DFT results

We ran HSE on Ag₂BiK (space group Cmmm, orthorhombic) and found that its calculated energy gap is 0.00 eV.
We ran DD-r2SCANH with spin-orbit coupling on ordered Hf₀.₅Zr₀.₅O₂ (space group P4̄m2, tetragonal) and found that its calculated energy gap is 6.70 eV.
We ran r2SCAN+U on CoF₁₁NaZr₂ (space group C2/m, monoclinic) and found that its calculated energy gap is 4.05 eV.
When KSSbSe (space group P1, triclinic) is calculated with HSE, the calculated energy gap is 1.85 eV.